Computed values

An Au dopant on a Pd site (site 3 of 3) in La2Pd4InSi3 (P-4m2, no. 115) (sublattice concentration 1/16) was studied in HSE, where its density of states within about 0.4 eV of the Fermi level equals 0.437 states/eV per atom.